formula	symmetry	case	theory	formation enthalpy [eV]
V2InLi3O8	C2/m	neutral Va_O defect, O-rich	r²SCAN	4.93